DFT results

* Ga2Te2Se (space group Cc): r²SCAN+rVV10 lattice vibrational free energy at 50 K 24 meV atom⁻¹, lattice vibrational free energy at 100 K 18 meV atom⁻¹, lattice vibrational free energy at 200 K -8 meV atom⁻¹, lattice vibrational free energy at 298 K -45 meV atom⁻¹, lattice vibrational free energy at 600 K -201 meV atom⁻¹, lattice vibrational free energy at 1000 K -468 meV atom⁻¹